First-principles data

gas-phase ion-pair formation e⁻ + WEtCl5 → WEtCl4⁺ + Cl⁻ + e⁻ | PBE0-D3(BJ)//ωB97X-D3(BJ) (remark: not checked against measurements) | thermochemical threshold Eth(0 K): 6.45 eV
gas-phase dissociative ionization e⁻ + InMe2(O2CH) → InMe2 + O2CH⁺ (rearranged) + 2 e⁻ | B2GP-PLYP-D3(BJ)//ωB97X-D3(BJ) (remark: not checked against measurements) | thermochemical threshold Eth(0 K): 12.17 eV
amorphous Al2O3 with a surface OH density of 7.2 nm⁻², C atom (bonded to 3 H and C; one of 2 alike) of intact adsorbed HNEt2, adsorbed at an areal density of 0.90/nm² | HSE06 ΔSCF on r2SCAN+rVV10 geometries (remark: not checked against measurements; one small patch, and a learned potential made the glass; the surface is metastable, as it has a lower form) | core-level C 1s binding-energy shift (relative to C bonded to 3 H and C in gaseous HNEt2): -0.14 eV
beta-Si3N4 (P63/m), Fe on Si's site, charge 0, spin 2, about Cs symmetry, nucleus: Si with 4 N at 1.73 Å, 3.05 Å from the atom with the most spin | HSE06 (remark: the ground state is unsure; the isotropic part lacks core polarization) | ²⁹Si principal hyperfine coupling constant (smallest in magnitude): -2.86 MHz | ²⁹Si principal hyperfine coupling constant (intermediate in magnitude): -2.97 MHz | largest-magnitude principal component of A(²⁹Si): -4.69 MHz
OH-terminated amorphous TiO2 (4.1 OH nm⁻²), reaction [C6H5N]H* + Hf(NMe2)4 → [C6H5N]Hf(NMe2)3* + HNMe2 (Hf(NMe2)4 = tetrakis(dimethylamido)hafnium) at a full inhibitor layer of aniline (bound by aniline + OH* → C6H6N* + H2O; 2.7 per nm²), supercell area 1.46 nm², p_gas = 10 Pa | transition-state theory on optB88-vdW//r2SCAN+rVV10 (remark: not checked against measurements; one patch of a glass that a learned potential made; with estimated vibrations) | lg(r_net / s⁻¹) per site, competing pathways excluded, T = 150 °C: -7.5 | lg(r_net / s⁻¹) per site, competing pathways excluded, T = 250 °C: -3.6 | lg(r_net / s⁻¹) per site, competing pathways excluded, T = 350 °C: -1.3
rock salt Al0.75Sc0.25N with P on 8.33% of the anion sites, fully relaxed, single Al36Sc12P4N44 SQS | LDA (remark: the same calculation in HSE06 missed its lab check) | calculated band-gap energy (counting any defect levels): 0.76 eV
α-cristobalite SiO2(101) with 4.9 single silanols per nm², etch step (*CH2)(*O)2SiF + HF(g) + H2O(g) → (*CH2)(*O)SiF2 + *OH + H2O(g) (HF breaking the Si-O back bond, with H2O as the proton's relay; CH2 in place of one of the site's O neighbours), 1.63 nm² cell | HSE06-D3(BJ)//r2SCAN+rVV10 | bottom of the slab's unoccupied states relative to vacuum at the end of the step, with any evolved gas removed: -1.40 eV
gaseous HfCl4(NMe3), name: tetrachloro(trimethylamine)hafnium | ωB97X-D3(BJ) | widest angle at hafnium between Hf–Cl and Hf–N bonds: 180 degrees
ZnO, vacancy–vacancy defect pair (V_O–V_O), N↑ − N↓ equivalent to 0 μB at q = +2 and 1 μB at q = +1 | HISS (remark: one charge is never the lowest (negative U); from an extrapolated curve; such values missed their lab check) | reorganization energy in charge state +1, from the optimized geometry of charge state +2: 0.96 eV | Huang–Rhys S of the final charge state +1 after a vertical transition at the geometry of charge state +2: 50
gas-phase reaction HfFCl3 → HfCl3 + F | PBE0-D3(BJ) | Hf-L bond length in the reactant (L = leaving ligand, bound through F): 1.871 Å | Wiberg-Mayer bond order to the leaving group (total): 0.89 | relaxed force constant of the bond that breaks: 451 N/m | net Bader charge on the leaving group in the reactant: -0.68 e | electronic bond dissociation energy without fragment relaxation: 674 kJ mol⁻¹
gaseous ZrF4(PH3), name: tetrafluoro(phosphine)zirconium | ωB97M-V//ωB97X-D3(BJ) | cation relaxation energy, E(relaxed) − E(at neutral geometry), for a cation in loosely bound fragments: -1.91 eV
CF adsorbed on hydroxylated monoclinic HfO2(-111), with 2.3 terminal OH and 2.3 bridging OH per nm², coverage 0.76 per nm², intact | r2SCAN+rVV10 (remark: at best metastable, as a reacted form is lower in r2SCAN+rVV10) | net atoms-in-molecules (Bader) charge on the adsorbate: 0.00 e | vacuum-level change caused by the adsorbate: 0.14 eV | adsorbate magnetic moment, Hirshfeld spin analysis, magnitude: 0.53 μ_B
the reaction Rh(acac)3* → Rh(CH3C(O)CHC(CH2)O)(acac)2* + H* on Rh(111) precovered with 2.5 CH3 per nm², 1.57 nm² cell, acac: acetylacetonate | harmonic transition-state theory on rev-vdW-DF2 (remark: this method missed its lab check on clean surfaces' barriers; the search may have missed a lower arrangement of the layer; may be too fast, as any rise to the separated fragments isn't counted) | lg(k_fwd/s⁻¹) at 200 °C: 10.4 | lg(k_fwd/s⁻¹) at 300 °C: 11.0 | lg(k_fwd/s⁻¹) at 400 °C: 11.4
HfO2(-111) (monoclinic, fluorinated surface, 18.3 F/nm²), reaction Hf(C2H5)2* + F* + C2H6(g) → Hf(C2H5)3* + HF(g) at a top Hf atom (originally bonded to already come out onto the surface, 6.3 Å from its site, and has 6 F), for a reconstructed variant of the surface, lateral cell area 1.31 nm² | rev-vdW-DF2//r2SCAN+rVV10 (remark: not checked against measurements; the surface has many rebuilt forms, and lower ones may exist; the surface is metastable, as it has a lower form) | ΔE_uptake of the ligand: 2.56 eV
a-In–Ga–Zn–O with cation ratio In:Ga:Zn = 1:2:1, O atom (neighbours Zn at 1.92 Å (which has 4 O), In at 2.05 Å (5 O), In at 2.09 Å (5 O); 3.07 Å from the defect) at an O vacancy (charge +1; the missing O was bonded to 2 In, 1 Ga and 1 Zn; nearest metals Zn at 2.1 Å, In at 2.2 Å, In at 2.3 Å, Ga at 2.5 Å and In at 3.3 Å) | r2SCAN (remark: a learned potential made the glass; this form is never the stable one in HSE06) | spin-up minus spin-down s-electron count in the atomic PAW sphere: 0.004 electrons | p contribution to the atom's net spin in its projector augmented-wave (PAW) sphere: 0.036 electrons
AuAl (P2_1/m, No. 11), 0.2 at.% excess Au, monoclinic angle β = 92° | RPBE + dilute-defect thermodynamics (remark: the same calculation in r2SCAN missed its lab check on diffusion in compounds; a lower path may exist) | effective activation energy at 300 °C of diffusion by the Au vacancy, formation plus migration (across (001)): 2.29 eV | effective activation energy at 300 °C of diffusion by the Al antisite-vacancy pair, formation plus migration (across (001)): 3.97 eV | effective activation energy at 300 °C of diffusion by the Au antisite-vacancy pair, formation plus migration (across (001)): 0.87 eV | effective activation energy at 300 °C of diffusion by the divacancy, formation plus migration (across (001)): 1.89 eV | effective activation energy at 300 °C of diffusion by the Al interstitial, formation plus migration (across (001)): 2.88 eV
gas-phase dissociative ionization e⁻ + Ge(O)Me → GeMe⁺ + O + 2 e⁻ | CCSD(T)//ωB97X-D3(BJ) (remark: not checked against measurements) | thermochemical threshold Eth(0 K): 11.70 eV
O interstitial at the Σ5 (210)[001] symmetric tilt grain boundary in CsCl-type NiAl, one segregated atom for every 0.73 nm² of boundary | RPBE (remark: not checked against measurements) | E_seg at the most stable site, relative to a bulk NiAl interstitial site (negative = bound): -2.01 eV
Gd-substituted wurtzite AlN (8.33% cation-site substitution), film orientation (0001), -3% biaxial strain, single quasi-random Al44Gd4N48 supercell, lowest unconstrained path located for switching 48 formula units | r2SCAN (remark: not checked against measurements) | barrier height for polarization switching: 69.4 meV per formula unit
H interstitial near the interface between HfO2/SiO2 and Si0.75Ge0.25(001) strained to Si, in Si0.75Ge0.25, 0.5 Å from the lower Si0.75Ge0.25(001)/SiO2 interface (no. 4), bonded to 1 Si for q = +1 and 1 Si for q = -1 | HSE06 (remark: one site in one model; this method missed its lab check; includes rebonding) | total mass-weighted displacement, +1/-1: 11.5 amu^½ Å
gas-phase dissociative electron attachment e⁻ + AlCl(NEtMe) → AlCl⁻ + NEtMe | PBE0-D3(BJ)//ωB97X-D3(BJ) (remark: not checked against measurements) | thermochemical threshold Eth(0 K): 1.63 eV
gas-phase reaction SbMeCl2 → SbCl2 + Me | a collision-limit estimate on PBE0-D3(BJ) (remark: not checked against measurements) | upper-limit estimate of log10(k∞ / s⁻¹) at T = 200 °C: -8.9 | upper-limit estimate of log10(k∞ / s⁻¹) at T = 300 °C: -4.2 | upper-limit estimate of log10(k∞ / s⁻¹) at T = 400 °C: -0.9
a-In–Ga–Zn–O with cation ratio In:Ga:Zn = 2:2:1, Ga atom (bonded to 4 O; 2.43 Å from the defect) at interstitial H (charge -1; as a hydroxyl; nearest metals Zn at 2.3 Å, Ga at 2.4 Å, Ga at 2.4 Å, In at 2.8 Å and In at 2.9 Å) | r2SCAN (remark: such values missed their lab check; a learned potential made the glass; it may ionize in a larger cell; metals trap two of the electrons, and in HSE06 such forms are almost never as stable as charge +1) | ⁷¹Ga quadrupole coupling C_Q (eQV_zz/h): 16.7 MHz | quadrupolar asymmetry: 0.23
gaseous PHBr, name: bromohydridophosphorus | binary-encounter-Bethe (BEB) theory on Hartree-Fock orbitals with an ωB97M-V threshold (remark: not checked against measurements) | peak electron-impact TICS: 8.07 Å² | electron energy at the ionization cross section maximum: 60 eV